Simulation summary

## gaseous OBr2, name: oxygen dibromide
B2GP-PLYP-D3(BJ)//ωB97X-D3(BJ) results
IP_ad: 10.08 eV

## α-Al, magnesium on a lattice site
PBEsol results
remark: this method missed its lab check
hydrostatic strain-induced shift in formation energy at ΔV/V = -1.5%: 38 meV
hydrostatic strain-induced shift in formation energy at ΔV/V = +1.5%: -38 meV
ΔEf at -2% biaxial strain in the (111) plane: 70 meV
ΔEf at +2% biaxial strain in the (111) plane: -45 meV
formation energy change ΔE_form (uniaxial stress ∥ [100], -1% strain): 10 meV
formation energy change ΔE_form (uniaxial stress ∥ [100], +1% strain): -5 meV

## surface reaction NHNH_ads → NHN_ads + H_ads on single-crystal Mo(110)
rev-vdW-DF2 results
remark: this method missed its lab check
ETS − EIS, with the adsorbed reactant as initial state: 1.17 eV
Ea,app (from the gas-phase reactant): -2.55 eV

## perovskite-phase CaTiO3 with Sn occupying 4 of the Ti sites in 8 formula units, P1, one SQS, σij = 0
r²SCAN+rVV10 results
remark: not checked against measurements
maximum atomic displacement of O relative to its ideal position: 0.66 Å

## Cu (111), bare, reaction HfCl4 → HfCl3* + Cl* at a full inhibitor layer of 1-octanethiol (bound by OctSH → C8H17S* + ½ H2; 6.1 per nm²), 1.48 nm² supercell, gas pressure 10 Pa
transition-state theory on rev-vdW-DF2//r²SCAN+rVV10 results
remark: not checked against measurements; from a constrained structure, not a true saddle; the final products' energy is unknown; the inhibitors move aside, over an unknown barrier; with estimated vibrations
base-10 logarithm of the per-site net rate in s⁻¹ at 150 °C, assuming no competing reactions: -40.2
base-10 logarithm of the per-site net rate in s⁻¹ at 250 °C, assuming no competing reactions: -32.5
base-10 logarithm of the per-site net rate in s⁻¹ at 350 °C, assuming no competing reactions: -27.2

## surface reaction CH2CNHCH2_ads → CH2CNHCH_ads + H_ads on single-crystal Co(0001)
rev-vdW-DF2 results
breaking C-H bond distance at the TS: 1.63 Å
ν‡ (magnitude of the imaginary frequency, fixed slab): 811 1/cm
q_Bader(ads) at the TS: -0.74 e
ZPVE correction to the forward barrier height: -0.13 eV

## cleavage of the Zr–O bond by H3PO4 in water for the ZrF3-OZr(OH)3 cluster model of ZrO2, 3 additional explicit water molecules, 1 M etchant, pathway in which the metal first binds the incoming group
ωB97M-V/SMD//B3LYP-D4 results
remark: this method missed its lab check; includes the metal's uptake of water; the metal may hold too few waters; forms with a further bridge, which can be much lower, were left out
electronic energy of the third intermediate relative to the separated reactants (with the bond whole and a new group other than water on the metal): -231.8 kJ/mol
electronic energy of the fourth saddle point (Zr–O dissociation step) relative to the separated-reactant asymptote: -163.5 kJ/mol
electronic energy of the exit-channel complex relative to the separated-reactant asymptote: -182.8 kJ/mol

## parallel bilayer of H-WTe2 on H-MoTe2 in AbA AbA stacking, stacking written from the bottom layer up, anion sites capitalized, lattice mismatch fully accommodated by strain
optB86b-vdW results
remark: not checked against measurements; sensitive to the choice of valence shells
ΔE relative to AbA BcB stacking: 87.87 meV per unit cell
vertical separation between the closest atomic planes of neighboring layers: 4.174 Å

## gas-phase reaction ZnCl(Me-amd) → ZnCl + Me-amd, Me-amd: N,N'-dimethylacetamidinato
r²SCAN-D4//PBE0-D3(BJ) results
remark: not checked against measurements
bond dissociation energy at 298 K (as an enthalpy): 339.3 kJ/mol

## fluorinated wurtzite ZnO(10-10), with 11.9 F per nm², reaction Zn* + 2 F* + 2 HCl(g) → Zn vacancy + ZnCl2(g) + 2 HF(g) at a top Zn atom (originally bonded to 4 F and 1 O), 1.34 nm² cell
ωB97M-V//r²SCAN+rVV10 results
remark: r2SCAN+rVV10 missed its lab check on which materials etch; the surface is metastable, as it has a lower form
overall reaction energy per atom removed: 1.32 eV

## bare (0001)-oriented ruthenium surface, C atom (bonded to 2 H and C, and to 2 Ru of the surface) of intact adsorbed (2,4-dimethylpentadienyl)(ethylcyclopentadienyl)ruthenium, θ = 0.99 nm⁻²
RPBE ΔSCF on r²SCAN+rVV10 geometries results
remark: not checked against measurements; partly dissociated, with a bond stretched by over 18%
core-level C 1s binding-energy shift (relative to C bonded to 2 H, C and Ru in gaseous Ru(EtCp)(dmpd), after adding the adsorbate-free surface's work function): 0.23 eV

## formation of the Hf(NH3)⁺/Cl⁻ ion pair in electron collisions with free HfCl(NH3) molecules
r²SCAN-D4//ωB97X-D3(BJ) results
remark: not checked against measurements
thermochemical threshold at 0 K: 7.29 eV

## a-Al2O3 (7.2 OH/nm²), bis(tert-butylimido)bis(dimethylamido)molybdenum adsorbed on a full inhibitor layer of bis(dimethylamino)dimethylsilane (bound by SiMe2(NMe2)2 + H* → SiC4H12N* + C2H7N; 1.8 per nm²), less one molecule per cell,, in-plane cell area 1.11 nm²
transition-state theory on HSE06-D3(BJ)//r²SCAN+rVV10 results
remark: not checked against measurements; crowded by its periodic images; it binds more strongly between the inhibitors; one patch of a glass that a learned potential made; rates may be too high at low temperature; the slab has a lower form; with estimated vibrations
Arrhenius activation energy of molecular desorption at 250 °C: 1.25 eV
base-10 logarithm of the rate constant for desorption of the intact molecule in s⁻¹ at 150 °C: 4.8
base-10 logarithm of the rate constant for desorption of the intact molecule in s⁻¹ at 250 °C: 7.7
base-10 logarithm of the rate constant for desorption of the intact molecule in s⁻¹ at 350 °C: 9.6

## 3C-SiC (F-43m, cubic), bismuth-on-silicon substitution, in the q = +1 charge state
PBEsol (partly with r²SCAN force constants) + T-matrix results
remark: not checked against measurements; the defect's scattering is probably a little low; a weak resonance can come from the cell's size; from a small supercell, whose images affect the defect strongly
resonance frequency for phonon scattering: 3.4 THz

## α-cristobalite SiO2(101) with 4.9 Q³ silanols/nm², adsorbed product of the step Zn-O-H* + HfCl4 → Zn-O-HfCl3* + HCl (earlier: ZnMe2 binds at O-H and loses Me as CH4, then H2O replaces the grafted group's Me with OH, releasing CH4), θ = 0.61 nm⁻²
r²SCAN on r²SCAN+rVV10 geometries results
remark: the product may have lower forms
adsorbate-induced vacuum level shift relative to the adsorbate-free surface: 0.16 eV

## adsorbate-free amorphous InGaZnO4, etch step CH3Cl(g) → CH3 (on 1 O) + Cl (on 2 Zn) (CH3Cl breaking its C-Cl bond), 1.16 nm² slab cell
transition-state theory on ωB97M-V//r²SCAN+rVV10 results
remark: not checked against measurements; one patch of a glass that a learned potential made
common logarithm of the reaction frequency per free site in s⁻¹ at 250 °C, gas supplied at 1 Torr: 4.0
common logarithm of the reaction frequency per free site in s⁻¹ at 600 °C, gas supplied at 1 Torr: 3.4
log10 of the surface reaction rate constant in s⁻¹ at 25 °C, from the adsorbed state: 0.3
log10 of the surface reaction rate constant in s⁻¹ at 250 °C, from the adsorbed state: 5.4
log10 of the surface reaction rate constant in s⁻¹ at 600 °C, from the adsorbed state: 8.1